| Compound | Symmetry | Functional | Result |
|---|---|---|---|
| Cs2Pt(CN)4 | No. 74 | r²SCAN | shortest C–N bond length 1.16 angstrom; shortest Pt–C bond length 1.98 angstrom; shortest Cs–N bond length 3.17 angstrom |
| Au4Si | Im-3m | r²SCAN | density of states at the Fermi level 0.077 per eV per atom |
| SrPtTeO6 | P312 | r²SCAN shifted to the HSE06 gap | refractive index in the long-wavelength limit 2.00; high-frequency dielectric constant 4.01; real refractive index (589 nm) 2.05; long-wavelength refractive-index anisotropy 0.166; birefringence at 589 nm 0.189; Abbe coefficient 27 |
| Li2NiMn2TiO8 | No. 12 | r²SCAN+U | electron effective mass me* along the b direction 1.3 mₑ; effective mass of electrons at an angle of 5° to the crystallographic a axis 5.3 mₑ; me* at 5° from the ab-plane normal 22 mₑ |
| Ti4TaBi | No. 2 | r²SCAN | spin contribution to the total magnetic moment with SOC 1.96 μB per formula unit |
| MgNiTi2O6 | R3 | r²SCAN+U | incompressibility 190 GPa |
| Hf2RuZn | No. 123 | r²SCAN | ρλ along the worst axis 28.3 ×10⁻¹⁶ Ω m² |
| Sc2Ni3Si | No. 166 | r²SCAN | elastic stiffness C11 291 GPa; elastic stiffness C12 81.1 GPa; elastic stiffness C13 92.1 GPa; elastic stiffness C33 297 GPa; elastic stiffness C44 66.5 GPa; elastic stiffness C14 1.6 GPa |
| C12H8O4N2 | No. 2 | HSE06 | calculated minimum direct band gap 3.49 eV; calculated Eg^SOC 3.36 eV |
| Ba5AuIn4 | No. 123 | r²SCAN | ωp 3.72 eV; rms band velocity at the Fermi level 5.34 ×10⁵ m/s; ρλ 20.6 ×10⁻¹⁶ Ω m²; minimum unscreened plasma frequency 2.96 eV; maximum Drude plasma frequency 4.05 eV; product of resistivity and electron mean free path along the most favourable axis 17.0 ×10⁻¹⁶ Ω m² |
| FrBi(SeO4)2 | No. 148 | r²SCAN | energy above the hull (EAH) 0.0 meV/atom; density 5.19 g/cm3; E_form (SOC) -1.052 eV/atom |
| Cu2MnAsO6 | No. 1 | r²SCAN+U | avg. Bader charge (Cu) 1.25 e; avg. Bader charge (Mn) 1.85 e; avg. Bader charge (As) 2.84 e; avg. Bader charge (O) -1.20 e |
| perovskite barium hafnium sulfide | - | r²SCAN | unsigned quadrupole coupling constant (QCC) of Hf 966 MHz; highest zero-field quadrupole resonance frequency of the Hf nuclei 194 MHz |
| VCr4Al | P4/mmm | r²SCAN | n(V 3d) per atom summed over filled states 3.8; occupied V 3d band center relative to the Fermi level -1.53 eV; n(Cr 3d) per atom summed over filled states 5.1; occupied Cr 3d band center relative to the Fermi level -1.98 eV; n(Al 3p) per atom summed over filled states 2.4; occupied Al 3p band center relative to the Fermi level -3.26 eV |
| SrNiGe2 | No. 166 | r²SCAN | strontium 4d density of states at the Fermi energy per eV per strontium atom 0.33; nickel 3d density of states at the Fermi energy per eV per nickel atom 0.29; germanium 4s density of states at the Fermi energy per eV per germanium atom 0.015; germanium 4p density of states at the Fermi energy per eV per germanium atom 0.25 |
| CaZrIr2 | P4/mmm | r²SCAN | avg. Bader charge (Ca) 1.32 e; avg. Bader charge (Zr) 1.79 e; avg. Bader charge (Ir) -1.55 e |